4H-SiC, substitutional Mn impurity at the Si site (MnSi), 4H polytype, charge -2, spin 5/2, on the hexagonal site of Si, about C3v symmetry, nucleus: C with 3 Si at 1.81 to 1.82 Å and 1 Mn at 2.07 Å, 2.07 Å from the atom with the most spin | DD-PBE0 on HSE06 geometries | ¹³C Fermi contact term a -4.56 MHz | dipolar part of the ¹³C hyperfine interaction, (A∥ − A<sub>iso</sub>)/2 0.99 MHz | integrated spin magnetization in the atom's Voronoi volume 0.045 electrons
cubic diamond (C), Mg substitutional (MgC), charge +1, spin 3/2, about Td symmetry, nucleus: C with 4 C at 1.49 to 1.55 Å, 1.49 Å from the atom with the most spin, mean of 12 alike | HSE | ¹³C Fermi contact term a -5.47 MHz | dipolar part of the ¹³C hyperfine interaction, (A∥ − A<sub>iso</sub>)/2 0.95 MHz | integrated spin magnetization in the atom's Voronoi volume 0.009 electrons | s-orbital spin population in the atom's PAW sphere -0.002 electrons